At the optB86b-vdW level, a neutral Cu-on-Ge antisite in CuAlGe [F-43m] (24-atom cell) shows a density of states within about 0.4 eV of the Fermi energy of 0.290 states/eV per atom.

According to DFT-r2SCAN, a Ta_{Nb} center (site 1 of 2) in NbIr [Pmma] (1-in-12 replacement) has a density of states within about 0.4 eV of the Fermi energy of 0.814 states/eV per atom.

At the DFT-HSE06 level, Ta2MoMnRu2 [I4mm] shows a density of states within about 0.4 eV of the Fermi energy of 0.538 states/eV per atom.

At the HSEsol level, Hf2Se3 [P-31c] shows a density of states within about 0.4 eV of the Fermi energy of 0.309 states/eV per atom.

According to DFT-r2SCAN, a N_{i}⁰ center in Nb2MoRu [Fm-3m] (supercell of 32 atoms) has a density of states within about 0.4 eV of the Fermi energy of 0.458 states/eV per atom.

According to HSE06+D3(BJ), ordered PtSe1.5Te0.5 [P3m1] has a density of states within about 0.4 eV of the Fermi energy of 0.221 states/eV per atom.

At the DFT-r2SCAN level, a Mn_{Ru} center in WRu12 [Im-3] (1-in-24 replacement) shows a density of states within about 0.4 eV of the Fermi energy of 1.052 states/eV per atom, a spin polarization ratio near the Fermi energy of -0.19 %, a cell spin magnetic moment of 2.894 μB and a maximum site-projected spin moment of 3.423 μB.

According to WC, a H_{i}⁰ center in Sc4Pt3Ag [R-3m] (supercell of 32 atoms) has a density of states within about 0.4 eV of the Fermi energy of 0.695 states/eV per atom.

At the BLYP level, Nb2Pd9In [P4/mmm] shows a density of states within about 0.4 eV of the Fermi energy of 0.827 states/eV per atom.

At the DFT-HSE06 level, a Mo_{Cr} center (3-fold site) in Cr23C6 [Fm-3m] (1-in-23 replacement) shows a density of states within about 0.4 eV of the Fermi energy of 0.487 states/eV per atom.

According to DFT-PBEsol, a neutral Cu-on-Pd antisite in Sc4PdCu2Ga [R-3m] (32-atom cell) has a density of states within about 0.4 eV of the Fermi energy of 0.761 states/eV per atom.

According to rev-vdW-DF2, VZrS2Se2 [P-3m1] has a density of states within about 0.4 eV of the Fermi energy of 0.468 states/eV per atom, a spin polarization ratio near the Fermi energy of 48.70 % and a maximum site-projected spin moment of 1.093 μB.

At the TM level, L12 FePd3 [Pm-3m] shows a density of states within about 0.4 eV of the Fermi energy of 0.920 states/eV per atom, a spin polarization ratio near the Fermi energy of -48.35 % and a maximum site-projected spin moment of 3.323 μB. Experiment gives it an ordered moment of 2.72 μB (Cu3Au type, for Fe, ordered state).

At the DFT (LDA) level, Y5Rh2Ag [Fmmm] shows a density of states within about 0.4 eV of the Fermi energy of 0.933 states/eV per atom.

According to r²SCAN+rVV10, a Cr_{Fe} center in MgFeC2O6 [R-3] (1-in-4 replacement) has a density of states within about 0.4 eV of the Fermi energy of 0.190 states/eV per atom, a spin polarization ratio near the Fermi energy of -26.38 %, a cell spin magnetic moment of 15.9 μB and a maximum site-projected spin moment of 3.567 μB.

At the DFT-PBEsol level, a La_{i}⁰ center in SrLaAg2Ge2 [P-3m1] (supercell of 24 atoms) shows a density of states within about 0.4 eV of the Fermi energy of 0.280 states/eV per atom.

At the r²SCAN+D3(BJ)-ATM level, a Sc_{Zr} center in ZrPt2Se4Te2 [P3m1] (1-in-4 replacement) shows a density of states within about 0.4 eV of the Fermi energy of 0.157 states/eV per atom.

According to DFT-r2SCAN, Au2Al [Cmc2_1] has a density of states within about 0.4 eV of the Fermi energy of 0.278 states/eV per atom.

At the DFT-HSE06 level, Cu3Sn [P6_3/mmc] shows a density of states within about 0.4 eV of the Fermi energy of 0.217 states/eV per atom.

At the DFT-PBEsol level, an In_{Yb}⁰ center in YbCoIn5 [P4/mmm] (supercell of 28 atoms) (remark: doubtful: the average over energy may be far from the value at the Fermi level itself, and can even change the other way) shows a density of states within about 0.4 eV of the Fermi energy of 1.101 states/eV per atom.

According to HSE03, Y5HfP6 [C2/m] has a density of states within about 0.4 eV of the Fermi energy of 0.156 states/eV per atom.

According to DFT-r2SCAN, a v_{Co}⁰ center (next to 4 Al and 4 Ga) in Co3Ga2Al [P4/mmm] (supercell of 24 atoms) (remark: doubtful) has a density of states within about 0.4 eV of the Fermi energy of 0.345 states/eV per atom, a spin polarization ratio near the Fermi energy of 6.56 %, a cell spin magnetic moment of 1.752 μB and a maximum site-projected spin moment of 0.962 μB.

At the DFT-r2SCAN level, a Sb_{Pb} center in Hf5CuPb3 [P6_3/mcm] (1-in-12 replacement) shows a density of states within about 0.4 eV of the Fermi energy of 0.663 states/eV per atom.

According to DFT-PBEsol, a Ni_{Hf}⁰ center in Hf3Zr3NiSb2 [P31m] (supercell of 27 atoms) has a density of states within about 0.4 eV of the Fermi energy of 0.712 states/eV per atom.